Holes in the valence band of SrBi2O6 in #162 was studied in r2SCAN with spin–orbit coupling (remark: The holes are so heavy that they may hop rather than move in bands, which the calculation assumes), where its Seebeck coefficient at 300 K and a carrier concentration of 1e+18 cm⁻³ equals 768 μV/K, its Seebeck coefficient at 300 K and a carrier concentration of 1e+19 cm⁻³ equals 570 μV/K, its Seebeck coefficient at 300 K and a carrier concentration of 1e+20 cm⁻³ equals 372 μV/K and its Seebeck coefficient at 300 K and a carrier concentration of 1e+21 cm⁻³ equals 181 μV/K.

Within HSE06 with spin–orbit coupling, holes in the valence band of CaSn(PO4)2 in #12 is found to have a Seebeck coefficient at 300 K and a carrier concentration of 1e+18 cm⁻³ of 678 μV/K, a Seebeck coefficient at 300 K and a carrier concentration of 1e+19 cm⁻³ of 480 μV/K, a Seebeck coefficient at 300 K and a carrier concentration of 1e+20 cm⁻³ of 285 μV/K and a Seebeck coefficient at 300 K and a carrier concentration of 1e+21 cm⁻³ of 106 μV/K.

Within r2SCAN with spin–orbit coupling, holes in the valence band of Bi3O4F in #13 is found to have a Seebeck coefficient at 300 K and a carrier concentration of 1e+18 cm⁻³ of 615 μV/K, a Seebeck coefficient at 300 K and a carrier concentration of 1e+19 cm⁻³ of 418 μV/K, a Seebeck coefficient at 300 K and a carrier concentration of 1e+20 cm⁻³ of 224 μV/K and a Seebeck coefficient at 300 K and a carrier concentration of 1e+21 cm⁻³ of 59 μV/K.

Holes in the valence band of Ba6ZrO8 in #225 was studied in r2SCAN with spin–orbit coupling, where its Seebeck coefficient at 300 K and a carrier concentration of 1e+18 cm⁻³ equals 642 μV/K, its Seebeck coefficient at 300 K and a carrier concentration of 1e+19 cm⁻³ equals 447 μV/K, its Seebeck coefficient at 300 K and a carrier concentration of 1e+20 cm⁻³ equals 275 μV/K and its Seebeck coefficient at 300 K and a carrier concentration of 1e+21 cm⁻³ equals 138 μV/K.

Holes in the valence band of hexagonal Rb3Bi was studied in r2SCAN with spin–orbit coupling (remark: The undoped crystal's own electrons and holes change the coefficient by 10 μV/K or more up to 10²⁰ per cm³ at 300 K, up to 10²¹ at 600 K and up to 10²¹ at 900 K, and the second set's often at heavier doping and lower temperature too. Those values, of which some even have their sign reversed, hang on the overlap, and on giving electrons and holes the same relaxation time. r2SCAN can close a real gap. HSE06 gives these bands no gap), where its Seebeck coefficient at 300 K and a carrier concentration of 1e+18 cm⁻³ equals -50 μV/K, its Seebeck coefficient at 300 K and a carrier concentration of 1e+19 cm⁻³ equals -33 μV/K, its Seebeck coefficient at 300 K and a carrier concentration of 1e+20 cm⁻³ equals 126 μV/K and its Seebeck coefficient at 300 K and a carrier concentration of 1e+21 cm⁻³ equals 149 μV/K.

Holes in the valence band of Ag2MgSnSe4 in #121 was studied in r2SCAN with spin–orbit coupling (remark: The undoped crystal's own electrons and holes change the coefficient by 10 μV/K or more up to 10¹⁸ per cm³ at 600 K and up to 10¹⁹ at 900 K, and the second set's often at heavier doping and lower temperature too. Those values, of which some even have their sign reversed, hang on the gap, and on giving electrons and holes the same relaxation time. r2SCAN usually makes a gap too narrow. HSE06 gives these bands a gap of 0.97 eV), where its Seebeck coefficient at 300 K and a carrier concentration of 1e+18 cm⁻³ equals 513 μV/K, its Seebeck coefficient at 300 K and a carrier concentration of 1e+19 cm⁻³ equals 327 μV/K, its Seebeck coefficient at 300 K and a carrier concentration of 1e+20 cm⁻³ equals 172 μV/K and its Seebeck coefficient at 300 K and a carrier concentration of 1e+21 cm⁻³ equals 72 μV/K.

Holes in the valence band of La2SnO5 in #62 was studied in HSE06 with spin–orbit coupling (remark: The holes are so heavy that they may hop rather than move in bands, which the calculation assumes), where its Seebeck coefficient at 300 K and a carrier concentration of 1e+18 cm⁻³ equals 748 μV/K, its Seebeck coefficient at 300 K and a carrier concentration of 1e+19 cm⁻³ equals 550 μV/K, its Seebeck coefficient at 300 K and a carrier concentration of 1e+20 cm⁻³ equals 351 μV/K and its Seebeck coefficient at 300 K and a carrier concentration of 1e+21 cm⁻³ equals 150 μV/K.

Within HSE06 with spin–orbit coupling, free carriers (electrons) in LaBiO4 in #14 is found to have a Seebeck coefficient at 300 K and a carrier concentration of 1e+18 cm⁻³ of -421 μV/K, a Seebeck coefficient at 300 K and a carrier concentration of 1e+19 cm⁻³ of -230 μV/K, a Seebeck coefficient at 300 K and a carrier concentration of 1e+20 cm⁻³ of -81 μV/K and a Seebeck coefficient at 300 K and a carrier concentration of 1e+21 cm⁻³ of -29 μV/K.

Within r2SCAN with spin–orbit coupling, free carriers (electrons) in MgInF5 in #15 is found to have a Seebeck coefficient at 300 K and a carrier concentration of 1e+18 cm⁻³ of -423 μV/K, a Seebeck coefficient at 300 K and a carrier concentration of 1e+19 cm⁻³ of -231 μV/K and a Seebeck coefficient at 300 K and a carrier concentration of 1e+20 cm⁻³ of -78 μV/K.

Free carriers (electrons) in BaSrMgBi2 in #36 was studied in HSE06 with spin–orbit coupling, where its Seebeck coefficient at 300 K and a carrier concentration of 1e+18 cm⁻³ equals -368 μV/K, its Seebeck coefficient at 300 K and a carrier concentration of 1e+19 cm⁻³ equals -181 μV/K and its Seebeck coefficient at 300 K and a carrier concentration of 1e+20 cm⁻³ equals -58 μV/K.

Holes in the valence band of BaScSe2F in #123 was studied in r2SCAN with spin–orbit coupling, where its Seebeck coefficient at 300 K and a carrier concentration of 1e+18 cm⁻³ equals 420 μV/K, its Seebeck coefficient at 300 K and a carrier concentration of 1e+19 cm⁻³ equals 229 μV/K, its Seebeck coefficient at 300 K and a carrier concentration of 1e+20 cm⁻³ equals 83 μV/K and its Seebeck coefficient at 300 K and a carrier concentration of 1e+21 cm⁻³ equals 46 μV/K.

Within r2SCAN with spin–orbit coupling, free carriers (electrons) in Hf3Pt4Bi2Sb2 in #121 (remark: The undoped crystal's own electrons and holes change the coefficient by 10 μV/K or more up to 10¹⁸ per cm³ at 600 K and up to 10¹⁹ at 900 K, and the second set's often at heavier doping and lower temperature too. Those values hang on the gap, and on giving electrons and holes the same relaxation time. HSE06 gives these bands a gap of 0.71 eV) is found to have a Seebeck coefficient at 300 K and a carrier concentration of 1e+18 cm⁻³ of -368 μV/K, a Seebeck coefficient at 300 K and a carrier concentration of 1e+19 cm⁻³ of -181 μV/K, a Seebeck coefficient at 300 K and a carrier concentration of 1e+20 cm⁻³ of -55 μV/K and a Seebeck coefficient at 300 K and a carrier concentration of 1e+21 cm⁻³ of -42 μV/K.

Within r2SCAN with spin–orbit coupling, holes in Zr2Ni2GaBi in I-42d (remark: The undoped crystal's own electrons and holes change the coefficient by 10 μV/K or more up to 10¹⁹ per cm³ at 600 K and up to 10²⁰ at 900 K, and the second set's often at heavier doping and lower temperature too. Those values, of which some even have their sign reversed, hang on the gap, and on giving electrons and holes the same relaxation time. HSE06 gives these bands a gap of 0.60 eV) is found to have a Seebeck coefficient at 300 K and a carrier concentration of 1e+18 cm⁻³ of 651 μV/K, a Seebeck coefficient at 300 K and a carrier concentration of 1e+19 cm⁻³ of 453 μV/K, a Seebeck coefficient at 300 K and a carrier concentration of 1e+20 cm⁻³ of 257 μV/K and a Seebeck coefficient at 300 K and a carrier concentration of 1e+21 cm⁻³ of 86 μV/K.

Holes in the valence band of Ag2SiO3 in #19 was studied in r2SCAN with spin–orbit coupling (remark: The undoped crystal's own electrons and holes change the coefficient by 10 μV/K or more up to 10¹⁹ per cm³ at 900 K, and the second set's often at heavier doping and lower temperature too. Those values, of which some even have their sign reversed, hang on the gap, and on giving electrons and holes the same relaxation time. r2SCAN usually makes a gap too narrow. HSE06 gives these bands a gap of 2.00 eV), where its Seebeck coefficient at 300 K and a carrier concentration of 1e+18 cm⁻³ equals 637 μV/K, its Seebeck coefficient at 300 K and a carrier concentration of 1e+19 cm⁻³ equals 439 μV/K, its Seebeck coefficient at 300 K and a carrier concentration of 1e+20 cm⁻³ equals 244 μV/K and its Seebeck coefficient at 300 K and a carrier concentration of 1e+21 cm⁻³ equals 74 μV/K.

Holes in the valence band of Ca3(BO3)As in #194 was studied in HSE06 with spin–orbit coupling, where its Seebeck coefficient at 300 K and a carrier concentration of 1e+18 cm⁻³ equals 553 μV/K, its Seebeck coefficient at 300 K and a carrier concentration of 1e+19 cm⁻³ equals 360 μV/K, its Seebeck coefficient at 300 K and a carrier concentration of 1e+20 cm⁻³ equals 200 μV/K and its Seebeck coefficient at 300 K and a carrier concentration of 1e+21 cm⁻³ equals 114 μV/K.

Free carriers (electrons) in Rb2LiAlBi2 in #72 was studied in r2SCAN with spin–orbit coupling (remark: The undoped crystal's own electrons and holes change the coefficient by 10 μV/K or more up to 10¹⁸ per cm³ at 600 K and up to 10¹⁹ at 900 K, and the second set's often at heavier doping and lower temperature too. Those values hang on the gap, and on giving electrons and holes the same relaxation time. r2SCAN usually makes a gap too narrow. HSE06 gives these bands a gap of 0.55 eV), where its Seebeck coefficient at 300 K and a carrier concentration of 1e+18 cm⁻³ equals -213 μV/K, its Seebeck coefficient at 300 K and a carrier concentration of 1e+19 cm⁻³ equals -115 μV/K, its Seebeck coefficient at 300 K and a carrier concentration of 1e+20 cm⁻³ equals -155 μV/K and its Seebeck coefficient at 300 K and a carrier concentration of 1e+21 cm⁻³ equals -83 μV/K.

Within r2SCAN with spin–orbit coupling, holes in Sr2MgBi2 in Cmc21 (remark: The undoped crystal's own electrons and holes change the coefficient by 10 μV/K or more up to 10¹⁸ per cm³ at 600 K and up to 10¹⁹ at 900 K, and the second set's often at heavier doping and lower temperature too. Those values hang on the gap, and on giving electrons and holes the same relaxation time. r2SCAN usually makes a gap too narrow. HSE06 gives these bands a gap of 0.47 eV) is found to have a Seebeck coefficient at 300 K and a carrier concentration of 1e+18 cm⁻³ of 405 μV/K, a Seebeck coefficient at 300 K and a carrier concentration of 1e+19 cm⁻³ of 220 μV/K, a Seebeck coefficient at 300 K and a carrier concentration of 1e+20 cm⁻³ of 81 μV/K and a Seebeck coefficient at 300 K and a carrier concentration of 1e+21 cm⁻³ of 19 μV/K.

Within r2SCAN with spin–orbit coupling, holes in orthorhombic Ba2SiO4 in Pnma is found to have a Seebeck coefficient at 300 K and a carrier concentration of 1e+18 cm⁻³ of 760 μV/K, a Seebeck coefficient at 300 K and a carrier concentration of 1e+19 cm⁻³ of 562 μV/K, a Seebeck coefficient at 300 K and a carrier concentration of 1e+20 cm⁻³ of 363 μV/K and a Seebeck coefficient at 300 K and a carrier concentration of 1e+21 cm⁻³ of 165 μV/K.

Within r2SCAN with spin–orbit coupling, holes in the valence band of InNbO3 in #148 (remark: The undoped crystal's own electrons and holes change the coefficient by 10 μV/K or more up to 10¹⁸ per cm³ at 900 K, and the second set's often at heavier doping and lower temperature too. Those values hang on the gap, and on giving electrons and holes the same relaxation time. r2SCAN usually makes a gap too narrow. HSE06 gives these bands a gap of 1.53 eV) is found to have a Seebeck coefficient at 300 K and a carrier concentration of 1e+18 cm⁻³ of 421 μV/K, a Seebeck coefficient at 300 K and a carrier concentration of 1e+19 cm⁻³ of 229 μV/K, a Seebeck coefficient at 300 K and a carrier concentration of 1e+20 cm⁻³ of 79 μV/K and a Seebeck coefficient at 300 K and a carrier concentration of 1e+21 cm⁻³ of 19 μV/K.

Within r2SCAN with spin–orbit coupling, holes in the valence band of Sr2GeS4 in #11 is found to have a Seebeck coefficient at 300 K and a carrier concentration of 1e+18 cm⁻³ of 556 μV/K, a Seebeck coefficient at 300 K and a carrier concentration of 1e+19 cm⁻³ of 360 μV/K, a Seebeck coefficient at 300 K and a carrier concentration of 1e+20 cm⁻³ of 179 μV/K and a Seebeck coefficient at 300 K and a carrier concentration of 1e+21 cm⁻³ of 38 μV/K.

Free carriers (electrons) in Ca3Ge2As4 in #14 was studied in HSE06, where its Seebeck coefficient at 300 K and a carrier concentration of 1e+18 cm⁻³ equals -535 μV/K, its Seebeck coefficient at 300 K and a carrier concentration of 1e+19 cm⁻³ equals -338 μV/K, its Seebeck coefficient at 300 K and a carrier concentration of 1e+20 cm⁻³ equals -158 μV/K and its Seebeck coefficient at 300 K and a carrier concentration of 1e+21 cm⁻³ equals -31 μV/K.

Holes in the valence band of AgCu2SbSe4 in #121 was studied in r2SCAN with spin–orbit coupling (remark: The undoped crystal's own electrons and holes change the coefficient by 10 μV/K or more up to 10²⁰ per cm³ at 300 K, up to 10²⁰ at 600 K and up to 10²¹ at 900 K, and the second set's often at heavier doping and lower temperature too. Those values, of which some even have their sign reversed, hang on the overlap, and on giving electrons and holes the same relaxation time. r2SCAN can close a real gap), where its Seebeck coefficient at 300 K and a carrier concentration of 1e+18 cm⁻³ equals -5 μV/K, its Seebeck coefficient at 300 K and a carrier concentration of 1e+19 cm⁻³ equals 8 μV/K, its Seebeck coefficient at 300 K and a carrier concentration of 1e+20 cm⁻³ equals 92 μV/K and its Seebeck coefficient at 300 K and a carrier concentration of 1e+21 cm⁻³ equals 57 μV/K.

Holes in the valence band of Ba2Ta2O7 in #12 was studied in r2SCAN with spin–orbit coupling, where its Seebeck coefficient at 300 K and a carrier concentration of 1e+18 cm⁻³ equals 701 μV/K, its Seebeck coefficient at 300 K and a carrier concentration of 1e+19 cm⁻³ equals 503 μV/K, its Seebeck coefficient at 300 K and a carrier concentration of 1e+20 cm⁻³ equals 307 μV/K and its Seebeck coefficient at 300 K and a carrier concentration of 1e+21 cm⁻³ equals 126 μV/K.

Free carriers (electrons) in AuGeAs in #5 was studied in HSE06 with spin–orbit coupling, where its Seebeck coefficient at 300 K and a carrier concentration of 1e+18 cm⁻³ equals -364 μV/K, its Seebeck coefficient at 300 K and a carrier concentration of 1e+19 cm⁻³ equals -192 μV/K, its Seebeck coefficient at 300 K and a carrier concentration of 1e+20 cm⁻³ equals -100 μV/K and its Seebeck coefficient at 300 K and a carrier concentration of 1e+21 cm⁻³ equals -46 μV/K.